DFT results

Formula & Symmetry & Case & Functional & Result & expt. \\
\hline
Y6Ga2Al & Immm & - & r²SCAN, from the optical spectrum & plasma frequency of the conduction electrons 1.25 eV & - \\
scandium thallium boride Sc3TlB & No. 221 & - & DFT-r2SCAN & formation energy from the elements -0.4 eV/atom & - \\
Ca3Si2O7 (11-1) & No. 14 & - & DFT-r2SCAN & surface energy 1.0 J/m^2 & - \\
aluminum telluride AlTe & No. 194 & - & AMSET without the carriers' screening of phonons (r²SCAN's bands fitted to HSE06's, with spin-orbit coupling) & hole mobility at 600 K (AMSET) 25 cm²/Vs; peak thermoelectric power factor (PF) for holes calculated with AMSET at 600 K 10.5 μW/(cm K²); Seebeck coefficient calculated with AMSET at 600 K and a hole concentration of 10¹⁹ cm⁻³ 400 uV/K; figure of merit zT at 600 K and optimal hole doping, using an assumed value of κl 0.48; AMSET-calculated p-type mobility at 600 K along the axis with the second-highest mobility 9 cm²/Vs; intrinsic hole–polar-phonon scattering rate at 600 K 81.6 per ps & - \\
Th3Ni3Sn4 intermetallic & No. 220 & - & DFT-r2SCAN & mass per unit volume 9.94 g/cm^3; decomposition energy ΔEd (compound minus competing phases) 20 meV per atom; crystal binding energy relative to isolated atoms 5.12 eV/atom; density of states at the Fermi energy 1.08 per eV per atom & - \\
bismuth scandium sulfide BiScS3 & No. 161 & (11-20)-oriented surface & r²SCAN+rVV10 & surface energy 0.8 J/m^2 & - \\
LaFe4Sb12 & Im-3 & - & DFT-r2SCAN & K0 73 GPa & bulk modulus = 89 GPa (skutterudite, 298 K, 99% dense) \\
barium titanium niobium oxide BaTi2Nb2O6 & No. 139 & - & DFT-r2SCAN & mean atomic volume 13 Å³/atom & - \\
niobium carbide Nb10C7 & No. 12 & - & DFT-r2SCAN & magnetization M 0.0 Bohr magnetons per atom & - \\
Li3Sc2 & I4/mmm & - & DFT-r2SCAN & mass per unit volume 1.73 g/cm^3; decomposition energy ΔEd (compound minus competing phases) 211 meV per atom; crystal binding energy relative to isolated atoms 2.35 eV/atom; density of states at the Fermi energy 0.95 per eV per atom & - \\
calcium gallium germanide CaGaGe & No. 194 & - & DFT-PBEsol & square-wire resistivity ρ (w = 8 nm, T = 300 K) 102.2 μΩ cm & - \\
Bi2Sb2Se3 & No. 166 & - & r²SCAN+D4 & mass per unit volume 7.23 g/cm^3; decomposition energy ΔEd (compound minus competing phases) 137 meV per atom; density of states at the Fermi energy 0.09 per eV per atom & - \\
Mn2Pd7Sn3 intermetallic & No. 139 & - & DFT-r2SCAN & calculated bandgap 0.0 eV & - \\
Y3Mg2Ru intermetallic & No. 123 & - & optB86b-vdW & mass per unit volume 4.67 g/cm^3; decomposition energy ΔEd (compound minus competing phases) 18 meV per atom; density of states at the Fermi energy 0.74 per eV per atom & - \\
Bi4MnFe3O12 & P1 & - & r²SCAN+U & formation energy from the elements -1.6 eV/atom & - \\
potassium aluminum oxide K3AlO3 & No. 12 & - & DFT-r2SCAN & optical dielectric constant calculated with r2SCAN 2.60 & - \\